Computed values

low-density amorphous structure of InGaZnO4 at 5.24 grams per cubic centimetre, O atom (bonded to 2 In and 1 Zn; 3.63 Å from the defect) at interstitial H (charge +1; as a hydroxyl; nearest metals In at 2.6 Å, Zn at 2.7 Å, Zn at 2.7 Å, Zn at 2.7 Å and Ga at 3.3 Å) by r²SCAN (remark: not checked against measurements; a learned potential made the glass; without the cell's charged background, about 0.2 eV higher per unit of positive charge; with the core hole its sign may differ) -> initial-state O 1s core-level binding energy shift relative to the O average in the defect-free film 0.07 eV, initial-state oxygen 1s core-electron binding energy minus that of the same atom without the defect 0.03 eV